## CdGeTeO6 in No. 149
MACE-MPA-0 (machine-learned potential) results
lowest q = 0 optical phonon frequency ν_opt (minus sign if imaginary): 118.2 cm⁻¹

## SrLaAg2Ge2 in P-3m1
DFT (PBEsol) results
lowest q = 0 optical phonon frequency ν_opt (minus sign if imaginary): 55.86 cm⁻¹

## CoPt2Ni4 in R3m
EAM (force field) results
lowest q = 0 optical phonon frequency ν_opt (minus sign if imaginary): 40.77 cm⁻¹

## CaLa2Pd2 in No. 127
PET-OMAD-S (machine-learned potential) results
lowest q = 0 optical phonon frequency ν_opt (minus sign if imaginary): 53.64 cm⁻¹

## Cs2SCl4Br2 in No. 139
DFT (PBEsol) results
lowest q = 0 optical phonon frequency ν_opt (minus sign if imaginary): 43.66 cm⁻¹
direction-averaged optical dielectric constant: 3.944
direction-averaged n(0): 1.986
birefringence (ne − no): 0.123

## IrNi3B2 in C2/m
DFT (PBEsol) results
lowest q = 0 optical phonon frequency ν_opt (minus sign if imaginary): 92.93 cm⁻¹

## CaCo2Sn2 in No. 139
PET-OMat-S (machine-learned potential) results
lowest q = 0 optical phonon frequency ν_opt (minus sign if imaginary): 71.89 cm⁻¹

## In3Al2PSb4 in No. 160
PET-MAD-S 1.6 (machine-learned potential) results
lowest q = 0 optical phonon frequency ν_opt (minus sign if imaginary): 26.80 cm⁻¹

## PtNi2Cu3 in No. 187
SevenNet-0 (machine-learned potential) results
lowest q = 0 optical phonon frequency ν_opt (minus sign if imaginary): 41.11 cm⁻¹

## ScZrIn in No. 194
PET-OMat-S (machine-learned potential) results
lowest q = 0 optical phonon frequency ν_opt (minus sign if imaginary): -32.38 cm⁻¹

## strontium hexafluorotitanate in No. 166
DFT (PBEsol) results
lowest q = 0 optical phonon frequency ν_opt (minus sign if imaginary): -31.46 cm⁻¹

## MoCoNi2 in No. 63
DFT (PBEsol) results
lowest q = 0 optical phonon frequency ν_opt (minus sign if imaginary): 115.2 cm⁻¹

## GaAl4AsSb4 in Imm2
PET-OMat-S (machine-learned potential) results
lowest q = 0 optical phonon frequency ν_opt (minus sign if imaginary): 51.94 cm⁻¹

## Ga2Sn2Bi in No. 127
PET-OMAD-S (machine-learned potential) results
lowest q = 0 optical phonon frequency ν_opt (minus sign if imaginary): 17.58 cm⁻¹

## In3GaTe2Se2 in Pm
PET-OMat-S+D3(BJ) (machine-learned potential) results
lowest q = 0 optical phonon frequency ν_opt (minus sign if imaginary): 35.37 cm⁻¹

## Ru3Co2Ni in No. 156
r2SCAN meta-GGA results
lowest q = 0 optical phonon frequency ν_opt (minus sign if imaginary): 78.31 cm⁻¹

## TaSiTe in No. 129
rVV10 results
lowest q = 0 optical phonon frequency ν_opt (minus sign if imaginary): 66.52 cm⁻¹

## CrFeCoGa in No. 216
MACE-MPA-0 (machine-learned potential) results
lowest q = 0 optical phonon frequency ν_opt (minus sign if imaginary): 183.6 cm⁻¹

## Hg2Zn3Se3Te2 in R3m
MACE-MPA-0 (machine-learned potential) results
lowest q = 0 optical phonon frequency ν_opt (minus sign if imaginary): 20.32 cm⁻¹

## In6Ga2TeSe7 in No. 8
PET-OMat-S+D3(BJ) (machine-learned potential) results
lowest q = 0 optical phonon frequency ν_opt (minus sign if imaginary): 35.25 cm⁻¹

## Fe7Co in No. 187
r2SCAN meta-GGA results
lowest q = 0 optical phonon frequency ν_opt (minus sign if imaginary): 83.00 cm⁻¹

## Sr2IrAuIn4 in Amm2
DFT (PBEsol) results
lowest q = 0 optical phonon frequency ν_opt (minus sign if imaginary): 63.00 cm⁻¹

## Fr2RbLuF6 in No. 225
PET-MAD-S 1.6 (machine-learned potential) results
lowest q = 0 optical phonon frequency ν_opt (minus sign if imaginary): 33.77 cm⁻¹

## NiAuSn6 in No. 12
MACE-MPA-0 (machine-learned potential) results
lowest q = 0 optical phonon frequency ν_opt (minus sign if imaginary): 31.48 cm⁻¹

## CoCu5Al in No. 107
DFT (PBEsol) results
lowest q = 0 optical phonon frequency ν_opt (minus sign if imaginary): 88.05 cm⁻¹

## MnFeNi2 in Pmmm
PET-OMat-S (machine-learned potential) results
remark: not the ground state; doubtful: it relaxed to a cell whose proportions differ from the given one's by over 8%
lowest q = 0 optical phonon frequency ν_opt (minus sign if imaginary): 144.6 cm⁻¹

## ScNi8P2 in No. 12
MACE-MPA-0 (machine-learned potential) results
lowest q = 0 optical phonon frequency ν_opt (minus sign if imaginary): 108.2 cm⁻¹

## FeCoNi in No. 123
MEAM (force field) results
lowest q = 0 optical phonon frequency ν_opt (minus sign if imaginary): 81.25 cm⁻¹

## BaPd2Ga in No. 194
PET-OMat-S (machine-learned potential) results
lowest q = 0 optical phonon frequency ν_opt (minus sign if imaginary): 29.92 cm⁻¹

## Ti5Co in No. 194
DFT (PBEsol) results
lowest q = 0 optical phonon frequency ν_opt (minus sign if imaginary): 73.92 cm⁻¹

## Fe3Pt2Pd in P4/mmm
EAM (force field) results
lowest q = 0 optical phonon frequency ν_opt (minus sign if imaginary): 64.08 cm⁻¹

## CsClF2 in No. 12
DFT (PBEsol) results
lowest q = 0 optical phonon frequency ν_opt (minus sign if imaginary): 62.93 cm⁻¹